Simulation summary

| Formula | Space group | System | Functional | Remark | Result |
|---|---|---|---|---|---|
| the reaction acac* → CH3CCHC(CH3)O* + O* on Mo(110) | - | acac: acetylacetonate | harmonic transition-state theory on optB88-vdW//rev-vdW-DF2 | the same calculation in rev-vdW-DF2 missed its lab check on barriers | log10 of the forward rate constant in s⁻¹ (200 °C) 9.4; log10 of the forward rate constant in s⁻¹ (300 °C) 10.1; log10 of the forward rate constant in s⁻¹ (400 °C) 10.6; log10 of the backward rate constant in s⁻¹ (300 °C, per site at unit coverages) -5.2 |
| copper interstitial in amorphous Zr61Ni39 | - | initially placed in the largest voids and relaxed, averaged over sites | DFT (r2SCAN) | this method missed its lab check; a learned potential made the glass; some hops end in hardly any well; single hops understate the barrier to diffusion | barrier of the easiest single hop 0.54 eV |
| non-crystalline Al2O3 | - | one N2 molecule, at rest in the lowest-energy site of one cell, centered 2.16 Å from the nearest atom of the pristine glass, shortest contact N–O 2.36 Å | r²SCAN+rVV10 | a learned potential made the glass; for the intact gas, which may also react with the glass | harmonic wavenumber of the guest with the glass held still (highest mode) 2470 cm-1; harmonic wavenumber of the guest with the glass held still (2nd highest mode) 300 cm-1; harmonic wavenumber of the guest with the glass held still (3rd highest mode) 260 cm-1; harmonic wavenumber of the guest with the glass held still (4th highest mode) 190 cm-1; harmonic wavenumber of the guest with the glass held still (5th highest mode) 160 cm-1; harmonic wavenumber of the guest with the glass held still (6th highest mode) 50 cm-1 |
| iridium | No. 225 | free-standing (111) slab, 1.78 nm thick,, slab of 8 atomic layers, ordered N adlayer (7.8 atoms/nm²) on the top surface, 300 K, transport along [10-1] | DFT (r2SCAN) | not checked against measurements; the adsorbed layer is unstable against desorbing as molecules | ballistic conductance per width 33.7 G₀/nm; ballistic conductance per cross-sectional area 1.47 ×10¹⁵ S/m²; ratio to the bulk's ballistic conductance per area 0.730; ratio to the bulk's conductivity (at the same constant relaxation time) 0.512; ratio to the clean film's ballistic conductance (along the same crystal direction) 0.844 |